Simulation summary

PBEsol gives HfZrMoN3 [Imm2] a density of states within about 0.2 eV of the Fermi level of 0.387 states/eV per atom. PBEsol predicts that Cd$_{2}$MgS$_{5}$Sn$_{2}$ [Imm2] (ε$_{biax}$ = +0.8% in the (010) plane) has a density of states within about 0.2 eV of the Fermi level of 0.135 states/eV per atom, an energy relative to the unstrained cell of 1.121 meV/atom and a mean in-plane stress, positive in tension of 1.205 GPa. LDA (VWN) predicts that a freestanding sheet of S$_{2}$Se$_{2}$SnZr has a density of states within about 0.2 eV of the Fermi level of 0.166 states/eV per atom. PBE+D3 gives A7 antimony (ε$_{biax}$ = -1% in the (0001) plane) (remark: doubtful) a density of states within about 0.2 eV of the Fermi level of 0.085 states/eV per atom.